First-principles data

LAK on r2SCAN geometries gives an O atom (bonded to 2 In and 2 Ga; 2.86 Å from the defect) at an O vacancy holding two H (charge +2; as one H on metal and a hydroxyl; the missing O was bonded to 2 In and 1 Zn; nearest metals In at 2.1 Å, In at 2.1 Å, Zn at 2.6 Å, Zn at 3.6 Å and Zn at 3.6 Å) in amorphous InGaZnO4 of low density (5.53 g/cm³) (remark: such values missed their lab check; a learned potential made the glass; the sign means little, as η is near 1) a ¹⁷O quadrupolar coupling constant C_Q of 2.43 MHz.